the exchange reaction GaH(CH3)2(g) + SiH4(g) → GaH2(CH3)(g) + SiH3CH3(g) was studied in ωB97X-D3(BJ), where its reacting Ga-C bond length in reactant 1 equals 1.97 Å, its MBO of the reacting Ga–C bond in reactant 1 equals 1.03, its Ga Hirshfeld charge (first reactant) equals 0.47 e, its second reactant's reacting Si–H bond length equals 1.48 Å, its Mayer bond order of the reacting Si-H bond in the second reactant equals 0.96 and its Hirshfeld partial charge on the Si atom of the second reactant equals 0.29 e. Within ωB97X-D3(BJ), the saddle point of the gas-phase Ga(CH3)3 + CH3C(O)OH → Ga(CH3C(O)O)(CH3)2 + CH4 protolysis step (singlet path) is found to have a d(Ga–C) of the breaking bond of 2.17 Å, a MBO(Ga–C) for the breaking bond of 0.59, a d(H–O) of the breaking bond of 1.22 Å, a MBO(H–O) for the breaking bond of 0.47, an incipient Ga–O bond distance of 2.00 Å and a Mayer bond order of the developing gallium–oxygen bond of 0.51.